First-principles data

* Sc2Y2GaN5 [R-3m, #166]: r2SCAN+rVV10 electron band mass 0.30 mₑ
* Cs2PbTe2 [Ibam, #72]: HSE06 hybrid DFT (remark: doubtful) electron band mass 1.11 mₑ
* RbTlLi2Cd2Te4 [C222, #21]: MN12-SX electron band mass 0.43 mₑ
* C12H12Br12 [P-1, #2]: HSE06 hybrid DFT electron band mass 1.76 mₑ